SiBr<sub>4</sub> on clean Ru(0001), coverage 0.99 per nm², reacted: split into SiBr (on Ru) and 3 × Br (on Ru), 3 Br-Si bonds opened / vdW-DF2 (remark: the same calculation in r2SCAN+rVV10 missed its lab check; other products may be lower) / adsorption energy of the reacted state relative to the gas-phase molecule (negative if exothermic): -4.35 eV
nickel monoaluminide (Pm-3m, no. 221), free-standing (111) slab, 3.06 nm thick,, thickness 37 atomic layers, two Al-terminated surfaces, T = 300 K, I ∥ [10-1] / RPBE on rescaled r²SCAN geometries (remark: not checked against measurements) / ballistic conductance per unit width at E − E<sub>F</sub> = -0.2 eV: 28.1 G₀/nm / ballistic conductance per unit width at E − E<sub>F</sub> = -0.1 eV: 27.8 G₀/nm / ballistic conductance per unit width at E − E<sub>F</sub> = +0.1 eV: 25.7 G₀/nm / ballistic conductance per unit width at E − E<sub>F</sub> = +0.2 eV: 28.2 G₀/nm
hydroxylated α-Al2O3(0001), with 5.1 terminal OH and 5.1 bridging OH per nm², reaction O-H* + HfCl4 → O-HfCl3* + HCl (first ligand exchange), lateral cell size 1.37 nm² / r²SCAN+rVV10 (remark: includes a rearrangement of the surface; other bonds change too) / ZPE correction to the pre-reaction adsorption energy: -0.01 eV
polar Pca2₁ phase of HfO<sub>2</sub> with 6.25 cat.% Al and F on 3.12% of anion sites, zero stress, single Hf<sub>30</sub>Al<sub>2</sub>O<sub>62</sub>F<sub>2</sub> SQS, lowest-energy unconstrained switching path found, 32 f.u. reversed / DFT-LDA (remark: not checked against measurements) / energy barrier to polarisation reversal, ΔE<sub>b</sub>: 59.6 meV per formula unit